1. ordered CoIn$_{0.125}$Ga$_{0.125}$Al$_{0.75}$ [Fmmm]: BEEF-vdW (remark: doubtful: it includes the strain energy of another functional's geometry) heat of formation -0.41 eV atom⁻¹
2. Mg7HgS2Te6 [Pm]: r²SCAN heat of formation -1.04 eV atom⁻¹
3. Sr<sub>5</sub>Pb<sub>3</sub>O<sub>8</sub> [Imm2, No. 44]: rev-vdW-DF2 heat of formation -2.32 eV atom⁻¹
4. TlBr [Cmcm]: PET-OMAD-S (machine-learned potential) (remark: doubtful: it includes the strain energy of another functional's geometry) heat of formation -0.88 eV atom⁻¹ [observed: TlBr (CsCl type, Pm-3m): formation enthalpy -172.3 kJ/mol (298 K)]
5. Pt<sub>5</sub>Ag [P4/mmm, No. 123]: MS-PBEl (remark: doubtful: it includes the strain energy of another functional's geometry) heat of formation 0.02 eV atom⁻¹
6. CrNbCN [R3m]: TM (remark: doubtful: it includes the strain energy of another functional's geometry) heat of formation -0.59 eV atom⁻¹
7. YScZnIn [P4<sub>2</sub>/mmc, No. 131]: HSE06 heat of formation -0.45 eV atom⁻¹
8. Rb<sub>2</sub>SSe<sub>2</sub> [Cmc2<sub>1</sub>, No. 36]: HSE06 heat of formation -0.85 eV atom⁻¹
9. K<sub>2</sub>AgSb [Cmcm, No. 63]: PBEsol heat of formation -0.38 eV atom⁻¹
10. ordered Si<sub>1.5</sub>Ge<sub>0.5</sub>C [Pmn2<sub>1</sub>, No. 31]: vdW-DF3-opt2 (remark: doubtful: it includes the strain energy of another functional's geometry) heat of formation 0.05 eV atom⁻¹
11. Cd<sub>5</sub>Pb<sub>3</sub>S<sub>2</sub>Se<sub>2</sub>Te<sub>4</sub> [Fmmm, No. 69]: PET-OMAD-S (machine-learned potential) heat of formation -0.31 eV atom⁻¹
12. Na<sub>3</sub>LiMn<sub>2</sub>Br<sub>4</sub>Cl<sub>4</sub> [Pm, No. 6]: PBEsol heat of formation -1.41 eV atom⁻¹
13. SrLa<sub>5</sub>Au<sub>6</sub> [Cmmm, No. 65]: HSE06 (remark: doubtful: it includes the strain energy of another functional's geometry) heat of formation -0.77 eV atom⁻¹
14. V<sub>2</sub>Mo<sub>3</sub> [R-3m, No. 166]: PBEsol heat of formation -0.13 eV atom⁻¹
15. Cu<sub>4</sub>As [I4/m, No. 87]: r2SCAN+D3(BJ) (remark: doubtful: it includes the strain energy of another functional's geometry) heat of formation 0.04 eV atom⁻¹
16. V<sub>2</sub>ZnHg<sub>3</sub>Ga<sub>2</sub> [Fmmm, No. 69]: r²SCAN heat of formation 0.21 eV atom⁻¹